Computed values

We ran r2SCAN+U on NaFeSnO4 in Pnma and found that its shear modulus is 74 GPa and its Young's modulus is 187 GPa.
We ran r2SCAN+U on clinopyroxene SrCoGe2O6 and found that its shear modulus is 51 GPa and its Young's modulus is 133 GPa.
We ran r2SCAN+rVV10 on Sc9Al3O2 in P-3m1 and found that its shear modulus is 59 GPa and its Young's modulus is 145 GPa.
We ran r2SCAN+rVV10 on Cu2MgIn2S5 in C222_1 and found that its shear modulus is 25 GPa and its Young's modulus is 67 GPa.
We ran r2SCAN+rVV10 on CuAlSnSe4 in I-4 and found that its shear modulus is 24 GPa and its Young's modulus is 60 GPa.
When SrPd2Ga2 in P4/nmm is calculated with r2SCAN meta-GGA, the shear modulus is 21 GPa and the Young's modulus is 58 GPa.
When Ti3Ni4Sb4 in I-42m is calculated with r2SCAN meta-GGA, the shear modulus is 69 GPa and the Young's modulus is 175 GPa.
We ran r2SCAN+rVV10 on Ti3SiN in Cmcm and found that its shear modulus is 121 GPa and its Young's modulus is 300 GPa.
We ran r2SCAN meta-GGA on Heusler Co2NbAl in Fm-3m and found that its shear modulus is 111 GPa and its Young's modulus is 281 GPa.
We ran r2SCAN meta-GGA on ordered Sc1.5In0.5N in P6_3/mmc and found that its shear modulus is 93 GPa and its Young's modulus is 226 GPa.
When Fe4Co8Ga3Si in Pm-3m is calculated with r2SCAN meta-GGA, the shear modulus is 112 GPa and the Young's modulus is 287 GPa.
We ran r2SCAN meta-GGA on Er2UCo2 in C2/m and found that its shear modulus is 40 GPa and its Young's modulus is 104 GPa.
We ran r2SCAN meta-GGA on chalcopyrite TlCuSe2 and found that its shear modulus is 20 GPa and its Young's modulus is 53 GPa.
We ran r2SCAN meta-GGA on Ba6Ga7O16 in I-43d and found that its shear modulus is 32 GPa and its Young's modulus is 86 GPa.
When Mn5Fe in C2/m is calculated with r2SCAN meta-GGA, the shear modulus is 53 GPa and the Young's modulus is 132 GPa.
We ran r2SCAN+rVV10 on YNbB4 in P6/mmm and found that its shear modulus is 224 GPa and its Young's modulus is 506 GPa.